PBEsol run on Pd4Cu [I4/mmm] finished: density ρ = 11.65 g cm⁻³, energy relative to competing phases = 10 meV atom⁻¹, D(E_F) = 1.82 per eV per atom